r²SCAN with HSE06 band edges predicts that the Pᵢ defect in silicon carbodiimide nitride (Aea2) (with Δμ_P = -1.09 eV relative to the elemental phase) (remark: a lower state may be missing; the host itself is unstable; the chemical potentials are unsure; not checked against measurements) has a formation energy with Fermi level at valence band top (charge +1) of 2.35 eV, a formation energy with Fermi level at valence band top (charge 0) of 4.51 eV, a formation energy with Fermi level at valence band top (charge -1) of 7.30 eV, a formation energy with Fermi level at valence band top (charge -2) of 11.82 eV and a formation energy with Fermi level in mid gap of 4.41 eV.
r²SCAN with HSE06 band edges gives the Ca_{Zr} defect in HZO (Cmmm) (at the chemical-potential limit giving the lowest formation energy, Δμ(Ca) = -5.74 eV, Δμ(Zr) = -9.04 eV (elemental references)) (remark: the host itself is unstable; the chemical potentials are unsure; not checked against measurements) a formation energy with Fermi level at valence band top (charge 0) of 4.37 eV, a formation energy with Fermi level at valence band top (charge -2) of 5.26 eV and a formation energy with Fermi level in mid gap of -0.04 eV.
HSE06 hybrid DFT gives the Crᵢ defect in orthorhombic germanium selenide (Δμ_i = 0 for all elements, relative to the elemental phases) (remark: a lower state may be missing; a hybrid suits this metal reservoir poorly; not checked against measurements) a formation energy with Fermi level at valence band top (charge +2) of -0.55 eV, a formation energy with Fermi level at valence band top (charge +1) of 0.07 eV and a formation energy with Fermi level at valence band top (charge -1) of 2.36 eV.
r²SCAN+rVV10 with HSE06 band edges gives the Mn_{Sb} defect in BiSbTe₃ (P2/m) (ordered alloy, at the chemical-potential limit that minimizes the defect formation energy, μ_Mn = -1.18 eV and μ_Sb = -0.21 eV referenced to the elements) (remark: an unsure finite-size correction; not checked against measurements) a formation energy with Fermi level at valence band top (charge -1) of 0.45 eV and a formation energy with Fermi level in mid gap of 0.15 eV.
r²SCAN with HSE06 band edges + a polaron self-interaction correction predicts that the Ba_{Y} defect in rhombohedral yttrium oxyfluoride (at the chemical-potential limit giving the lowest formation energy, Δμ(Ba) = -5.53 eV, Δμ(Y) = -8.04 eV (elemental references)) (remark: not checked against measurements) has a formation energy with Fermi level at valence band top (charge 0) of 2.86 eV.
r²SCAN with HSE06 band edges + a polaron self-interaction correction predicts that Li on Al's site in GaAl7N8 (Cm) (an ordered alloy, on the 2a site with 4 N neighbours at a mean 1.90 Å, in the growth that favours it most, with chemical potentials relative to the elements of -0.56 eV for Li and -2.23 eV for Al) (remark: a lower state may be missing; not checked against measurements) has a formation energy with Fermi level at valence band top (charge -1) of 5.57 eV.
r²SCAN with HSE06 band edges gives the N_{P} defect in InAl₃P₄ (P4̄3m) (ordered alloy, at the chemical-potential limit that minimizes the defect formation energy, μ_N = -1.76 eV and μ_P = 0 eV referenced to the elements) (remark: the defect may not keep this charge in a larger cell; not checked against measurements) a formation energy with Fermi level at valence band top (charge -1) of 4.82 eV.
r²SCAN with HSE06 band edges gives the Rh_{Zr} defect in zirconium silicate (I4₁/amd) (at the chemical-potential limit giving the lowest formation energy, Δμ(Rh) = -0.32 eV, Δμ(Zr) = -8.92 eV (elemental references)) (remark: not checked against measurements) a formation energy with Fermi level at valence band top (charge +2) of 1.81 eV, a formation energy with Fermi level at valence band top (charge +1) of 2.45 eV, a formation energy with Fermi level at valence band top (charge 0) of 3.56 eV, a formation energy with Fermi level at valence band top (charge -1) of 5.61 eV, a formation energy with Fermi level at valence band top (charge -2) of 9.88 eV and a formation energy with Fermi level at valence band top (charge -3) of 15.68 eV.
r²SCAN with HSE06 band edges predicts that interstitial N in PbZrO3 (Pbam) (in the growth that favours it most, with chemical potentials relative to the elements of -1.03 eV for N) (remark: a lower state may be missing; the guest may have taken a host atom's site; not checked against measurements) has a formation energy with Fermi level at valence band top (charge -3) of 10.98 eV.
r²SCAN with HSE06 band edges gives Gd incorporated on the Ge sublattice in hexagonal GeO2 (growth conditions chosen to minimise the dopant's formation energy, chemical potentials of -8.48 eV (Gd) and -3.08 eV (Ge) referenced to the elements) (remark: not converged with the cell's size; an unsure finite-size correction; the guest's 4f shell is frozen; not checked against measurements) a formation energy with Fermi level at valence band top (charge +3) of -0.02 eV.
r²SCAN with HSE06 band edges + a polaron self-interaction correction gives the Ta_{Ba} defect in rhombohedral barium titanate (R3m) (at the chemical-potential limit giving the lowest formation energy, Δμ(Ta) = -0.69 eV, Δμ(Ba) = -2.32 eV (elemental references)) (remark: not checked against measurements) a formation energy with Fermi level at valence band top (charge +2) of -3.33 eV.
r²SCAN with HSE06 band edges gives the Taᵢ defect in rhombohedral lanthanum aluminate (growth conditions chosen to minimise the dopant's formation energy, Ta chemical potential 0 eV referenced to the element) (remark: a lower state may be missing; not checked against measurements) a formation energy with Fermi level at valence band top (charge +2) of 2.90 eV, a formation energy with Fermi level at valence band top (charge +1) of 6.71 eV, a formation energy with Fermi level at valence band top (charge 0) of 11.38 eV and a formation energy with Fermi level at valence band top (charge -1) of 16.25 eV.
r²SCAN with HSE06 band edges + a hydrogenic model with r²SCAN's band mass predicts that the Se_{Sb} defect in Al₈SbAs₇ (F4̄3m) (ordered alloy, at the chemical-potential limit that minimizes the defect formation energy, μ_Se = -1.68 eV and μ_Sb = -0.54 eV referenced to the elements) (remark: not checked against measurements) has a formation energy with Fermi level at valence band top (charge 0) of 0.44 eV.
r²SCAN+rVV10 with HSE06 band edges gives the Si_{Se} defect in orthorhombic antimony selenide (Pnma) (substituting at Wyckoff site 4c with 3 Sb around it at a mean 2.87 Å, best-case growth environment for doping, Si at -0.54 eV and Se at -0.48 eV versus their elemental reservoirs) (remark: not checked against measurements) a formation energy with Fermi level at valence band top (charge -2) of 4.00 eV and a formation energy with Fermi level in mid gap of 2.03 eV.
r²SCAN with HSE06 band edges predicts that the Li_{Al} defect in InAl₇N₈ (Cm) (ordered alloy, lattice site 2a, coordination shell N ×4 at avg. 1.91 Å, Δμ(Li) = -0.84 eV, Δμ(Al) = -3.06 eV w.r.t. the pure elements) (remark: a lower state may be missing; not checked against measurements) has a formation energy with Fermi level at valence band top (charge -2) of 6.62 eV and a formation energy with Fermi level in mid gap of 2.09 eV.
r²SCAN with HSE06 band edges predicts that the Au_{Al} defect in YAG (YAG) (substituting at Wyckoff site 24d with 4 O around it at a mean 1.77 Å, best-case growth environment for doping, Au and Al chemical potentials 0 and -6.85 eV versus their elemental reservoirs) (remark: not checked against measurements) has a formation energy with Fermi level at valence band top (charge +2) of 1.26 eV, a formation energy with Fermi level at valence band top (charge +1) of 1.95 eV, a formation energy with Fermi level at valence band top (charge 0) of 3.59 eV, a formation energy with Fermi level at valence band top (charge -1) of 6.56 eV, a formation energy with Fermi level at valence band top (charge -2) of 10.18 eV and a formation energy with Fermi level in mid gap of 3.43 eV.